First-principles data

PBEsol gives FeCoPtNi (Pmmm) (-0.5% biaxial strain in the (001) plane) a D(E) averaged from about 0.2 eV below to about 0.2 eV above EF of 0.751 states/eV per atom, a spin polarization near the Fermi level of -36.33 %, a highest spin magnetic moment among all atomic sites of 2.839 μB, a total energy per atom referenced to zero strain of 0.664 meV/atom and an avg. in-plane stress (+ = tension) of -1.760 GPa.